Simulation summary

crystal & case & functional & remark & Ge-Ge bond length (min) [Å] & longest Ge–Ge bond length [Å] & Ge–N bond length to the adsorbate [Å] \\
\hline
clean Ge(100)-p(2×2) with buckled dimers & surface Ge atom (bonded to 3 Ge, and to N of the adsorbate; 0.4 Å below the adsorbate-free surface's top heavy atom) beside the adsorbed product of the step SiH(NMe2)3 → SiH(NMe2)2* + NMe2*, at a coverage of 0.78/nm² & r2SCAN+rVV10 & the product may have lower forms & 2.47 & 2.56 & 1.87 \\